We ran PBEsol on HSE06 geometries on interstitial Ir in alpha-Al2O3 [R-3c] (charge 0, spin 1/2, about C1 symmetry, nucleus: Al with 5 O at 1.80 to 2.02 Å, 2.4 Å from the atom with the most spin) (remark: this charge is never the stable one; the sign means little, as η is near 1) and found that its quadrupole coupling constant C_Q(²⁷Al) is 6.92 MHz.
When Zn at the Al position in AlN (charge 0, spin 1/2, about C3v symmetry, nucleus: Al with 4 N at 1.87 to 1.90 Å, 1.9 Å from the atom with the most spin, mean of 3 alike) is calculated with PBEsol on HSE06 geometries, the quadrupole coupling constant C_Q(²⁷Al) is 4.31 MHz and the Voronoi spin population of the atom is 0.000 electrons.